Task: estimate the DFT-PBE result for Mg3Al2N4 (C2/c) (+1.2% uniaxial strain along [100]).
Answer: effective mass of electrons 0.26 m0

Task: estimate the AM05 result for Ca2AuN (Fm-3m) (remark: doubtful: the gap is so narrow that the bands may be inverted).
Answer: effective mass of electrons 0.15 m0

Task: estimate the DFT-PBEsol result for SrPbHf2O6 (P4/nbm).
Answer: effective mass of electrons 0.89 m0

Q: What does WC give for Si2COS (Cc)?
A: The effective mass of electrons is 0.62 m0.

Task: estimate the DFT (r2SCAN) result for Sc3InAlN5 (R3m) (+1% biaxial strain in the (0001) plane).
Answer: effective mass of electrons 0.44 m0

Task: estimate the DFT-PBE result for GeSi2 (P-3m1) (-2.4% uniaxial strain along [1-100]) (remark: doubtful: the gap is so narrow that the bands may be inverted).
Answer: effective mass of electrons 0.29 m0

Task: estimate the DFT-PBE result for Cs4AlNbBr12 (R-3m) (remark: doubtful: the gap is so narrow that the bands may be inverted).
Answer: effective mass of electrons 2.54 m0

Task: estimate the revPBE+U result for Sr3Ti2HfO9 (P4/mmm).
Answer: effective mass of electrons 0.74 m0

Task: estimate the DFT-PBE result for SrPbTi2O6 (I-42m) (remark: doubtful).
Answer: effective mass of electrons 0.65 m0

Task: estimate the DFT-PBE result for Mg2Pb3Se5 (I4/mmm) (-0.8% uniaxial strain along [100]).
Answer: effective mass of electrons 0.21 m0

Q: What does PBE+D3(BJ) give for As2CO5 (Imm2)?
A: The effective mass of electrons is 0.49 m0.

Q: What does GFN1-xTB (tight binding) give for GeSi2N4 (Pm) (+3% uniaxial strain along [100], other dimensions held)?
A: The effective mass of electrons is 0.83 m0.

Q: What does DFT (r2SCAN) give for ScYN2 (P3m1)?
A: The effective mass of electrons is 0.66 m0.

Task: estimate the DFT-PBE result for BaPbTi2O6 (Amm2) (-0.75% biaxial strain in the (001) plane).
Answer: effective mass of electrons 0.83 m0

Q: What does PBE+D3(BJ) give for HfSn3S8 (C2/m) (+1% biaxial strain in the (100) plane)?
A: The effective mass of electrons is 0.47 m0.

Q: What does rVV10 give for hafnium(IV) chloride (HfCl4) (P2/c)?
A: The effective mass of electrons is 2.37 m0.

Task: estimate the mBJ result for Pb3CdSSe3 (R3m).
Answer: effective mass of electrons 0.20 m0

Task: estimate the DFT (r2SCAN) result for Ba2BiNbO6 (I4/m).
Answer: effective mass of electrons 0.61 m0

Q: What does DFT-PBE give for CsInHf2O6 (P4/mmm) (at 6 GPa) (remark: doubtful: the gap is so narrow that the bands may be inverted)?
A: The effective mass of electrons is 0.28 m0.

Task: estimate the PBE+D3(BJ) result for Cs2Pb2Cl3I3 (P-4m2).
Answer: effective mass of electrons 0.36 m0

Task: estimate the SCAN result for ordered In0.25Al0.75N (Cm) (on the lattice of GaAl3N4).
Answer: effective mass of electrons 0.29 m0

Task: estimate the DFT (LDA) result for SiH (P-3m1) (remark: doubtful).
Answer: effective mass of electrons 0.19 m0

Q: What does PBE+D3 give for InAlO3 (R3c) (+4.5% biaxial strain in the (0001) plane)?
A: The effective mass of electrons is 0.23 m0.

Task: estimate the DFT-PBE result for HgZnGa4S8 (C2) (at 1.5 GPa).
Answer: effective mass of electrons 0.21 m0

Q: What does DFT-PBEsol give for a sheet of SnGeSb4Te8?
A: The effective mass of electrons is 0.10 m0.

Q: What does DFT (r2SCAN) give for PbFCl-type SrFCl (+1.5% uniaxial strain along [100])?
A: The effective mass of electrons is 0.54 m0.

Q: What does DFT-PBE give for CdZnSeTe (Pm)?
A: The effective mass of electrons is 0.07 m0.

Task: estimate the mBJ result for ZnGeTi2O6 (R3) (-3% biaxial strain in the (0001) plane) (remark: doubtful).
Answer: effective mass of electrons 3.21 m0

Task: estimate the DFT-PBEsol result for K2BiCPO7 (P21/m) (+4.5% uniaxial strain along [100]).
Answer: effective mass of electrons 1.12 m0

Task: estimate the DFT-PBEsol result for Mg2InAl3O8 (Cm) (-1.6% biaxial strain in the (100) plane).
Answer: effective mass of electrons 0.33 m0

Task: estimate the DFT-PBE result for titanium orthosilicate (TiSiO4) (P2) (+3% biaxial strain in the (010) plane, other dimensions held) (remark: doubtful).
Answer: effective mass of electrons 6.29 m0

Q: What does DFT-PBEsol give for Y3Sc2InN6 (Cm) (+1.5% shear strain between [100] and [010]) (remark: doubtful)?
A: The effective mass of electrons is 0.34 m0.